Formula  Case  Theory  r²SCAN+U bandgap Eg (U from r²SCAN linear response, no V) [eV]
szomolnokite (FeSO4·H2O)  element: Fe  r²SCAN+U (U by linear response)  5.69